| Compound | Symmetry | System | Theory | Remark | γ_surf [J m-2] |
|---|---|---|---|---|---|
| Nb2Pd | Fmmm | (100) surface, 9.0 Å film | PBEsol | - | 2.61 |
| PdGeBi | C2/m | (001) surface, 15.0 Å film | optPBE-vdW | doubtful: it includes the strain energy of another functional's geometry | 0.63 |
| Ta-Mo compound Ta₂Mo | P-3m1, No. 164 | (11-20) surface plane, 9.1 Å film | vdW-DF3-opt1 | doubtful: it includes the strain energy of another functional's geometry | 2.80 |
| PtPd6Ag2 | C2/m | (100) surface, 12.4 Å film | TM | doubtful: it includes the strain energy of another functional's geometry | 1.93 |